{"compound": "monoclinic zirconia", "system": "platinum at the zirconium position (Pt_{Zr}), charge -3, spin 1/2, about C1 symmetry, nucleus: Pt with 4 O at 2.02 to 2.33 Å and 1 Zr at 2.79 Å, part of the defect and with the most spin", "method": "HSE06", "remark": "transition-metal guests' couplings missed their lab check; this charge is never the stable one; the orbital term is left out, and may be large", "¹⁹⁵Pt dipolar hyperfine constant A_dip (A∥ = A_iso + 2A_dip) [MHz]": -227}
{"compound": "Si (silicon)", "system": "pair made of platinum at a substitutional site and selenium at a substitutional site (Pt_{Si}–Se_{Si}), charge 0, spin 1, about C3v symmetry, nucleus: Pt with 3 Si at 2.31 to 2.32 Å and 1 Se at 2.50 Å, part of the defect and with the most spin", "method": "PBEsol on HSE06 geometries", "remark": "transition-metal guests' couplings missed their lab check; the ground state is unsure; a mean over unlike nuclei or directions; not a gapped ground state in this method; sensitive to the k-mesh; rough, as it's sensitive to the k-mesh; the orbital term is left out, and may be large", "¹⁹⁵Pt dipolar hyperfine constant A_dip (A∥ = A_iso + 2A_dip) [MHz]": -54.1}
{"compound": "4H-silicon carbide", "space_group": "P63mc, #186", "system": "platinum at the silicon position (Pt_{Si}), 4H polytype, charge -2, spin 1, on the hexagonal site of Si, about C3v symmetry, nucleus: Pt with 4 C at 2.09 to 2.13 Å, part of the defect and with the most spin", "method": "HSE06", "remark": "transition-metal guests' couplings missed their lab check; the ground state is unsure; the orbital term is left out, and may be large", "¹⁹⁵Pt dipolar hyperfine constant A_dip (A∥ = A_iso + 2A_dip) [MHz]": -160}